## Co$_{6}$P$_{4}$Ti (P-6m2, No. 187)
r2SCAN results
net magnetic moment μ: 0.4 μ_B/atom

## Co$_{14}$Ni (P4$_{2}$/mnm, No. 136)
r2SCAN results
net magnetic moment μ: 1.8 μ_B/atom

## Y4TeSe3 (P63/mmc)
r2SCAN results
net magnetic moment μ: 0.0 μ_B/atom

## Y6VO12 (R-3)
r2SCAN results
net magnetic moment μ: 0.1 μ_B/atom